DFT results

Task: estimate the PBEsol on r2SCAN geometries result for vacancy-mediated Al diffusion in zirconium disilicide (ZrSi$_2$) [Cmcm, #63] (on Si's site, paired with a vacancy of Si, axes c < a < b, rich limits set by the pure elements or spontaneous vacancies, ignoring other compounds) (remark: the same calculation in r2SCAN missed its lab check; diffusion in real samples may be far faster).
Answer: E$_a$ for diffusion, equilibrium c$_v$, Zr-rich 1.29 eV and E$_a$ for diffusion, equilibrium c$_v$, Si-rich 2.43 eV

Task: estimate the DD-PBE0 on HSE06 geometries result for the complex formed by a substitutional Al dopant and a substitutional O dopant in diamond (carbon) (charge 0, spin 1/2, about Cs symmetry, nucleus: C with 3 C at 1.48 to 1.50 Å, with the most spin).
Answer: isotropic ¹³C hyperfine coupling constant 135 MHz, dipolar part of the ¹³C hyperfine interaction, (A∥ − A$_{iso}$)/2 76.8 MHz and integrated spin magnetization in the atom's Voronoi volume 0.653 electrons

Q: What does rev-vdW-DF2 give for Ir(MeCp)(cod) adsorbed on Ir(100) (cod: 1,5-cyclooctadiene)?
A: The ΔE$_{ZPE}$ upon adsorption is -0.07 eV, the q$_{ads}$ (Bader) is 0.24 e, the ΔΦ upon adsorption (1 adsorbate per 1.86 nm²) is -1.61 eV and the highest harmonic wavenumber of the adsorbate is 3101 1/cm.

Q: What does RPBE on rescaled r2SCAN geometries give for the F-O pair (F off-centre on a vacant Rh site and interstitial O) in Rh [Fm-3m] (108-site supercell) (remark: not checked against measurements; may include binding to the vacancy beside F; the interaction reaches far, so further shells and periodic images may matter)?
A: The binding energy E$_b$ in the most energetically favorable arrangement identified (positive values indicate attraction) is 1.179 eV.

Task: estimate the DFT (LDA) result for o-HfO$_2$ (Pca21) with 12.5 cation % La filled layer by layer into adjacent cation planes stacked along [001] and compensating vacancies at 3.12% of the O positions (stress-free, Hf28La4O62 cell) (remark: not checked against measurements; the polar phase is strongly distorted).
Answer: lattice constant a 5.195 angstrom, cell parameter b 5.072 angstrom and unit-cell dimension along the c axis 5.068 angstrom

Q: What does DFT-HSE06 give for a Mo dopant on a Ti site in rutile titania (charge +1, spin 1/2, about Cs symmetry, nucleus: O with 3 Ti at 1.95 Å, 5.44 Å from the atom with the most spin, mean of 2 alike) (remark: its structure isn't quite that of the measured centre)?
A: The ¹⁷O hyperfine coupling (A$_{xx}$ + A$_{yy}$ + A$_{zz}$)/3 is -1.94 MHz, the ¹⁷O anisotropic HFCC A$_{aniso}$ (A∥ = A$_{iso}$ + 2A_aniso) is -0.04 MHz, the ¹⁷O quadrupole coupling constant is 1.66 MHz, the asymmetry parameter of the electric-field-gradient (EFG) tensor is 0.82 and the integrated spin magnetization in the atom's Voronoi volume is 0.000 electrons.

Task: estimate the DFT-r2SCAN result for the complex formed by an Al dopant on a Hf site and a Ca dopant on a Hf site in monoclinic hafnium dioxide (charge -3).
Answer: net Bader charge of one oxygen atom located 3.9 Å from the center of the defect, for the higher-valued of 2 kinds of site there -1.35 e and atoms-in-molecules (AIM) charge of one oxygen atom 4.3 Å from the defect's center -1.35 e

Q: What does DFT-r2SCAN give for the complex formed by a La dopant on a Hf site and an O-site vacancy in hafnium zirconate (HfZrO$_4$) [Pc, #7] (polar orthorhombic phase, Hf and Zr in alternate (001) planes, charge -3, on the O site with 2 Hf at 2.04 to 2.13 Å and 1 Zr at 2.17 Å) (remark: the vacancy's electrons may be shared out unevenly)?
A: The atoms-in-molecules (AIM) charge of one oxygen atom 3.5 Å from the defect's center is -1.38 e and the atoms-in-molecules (AIM) charge of one oxygen atom 3.6 Å from the defect's center is -1.34 e.